First-principles data

We ran rev-vdW-DF2 on CHCHCHCHCHCC on Cu(111) and found that its minimum bond length from adsorbed-species carbon to surface copper is 1.97 Å and its d_max(C-C) within the adsorbate is 1.41 Å.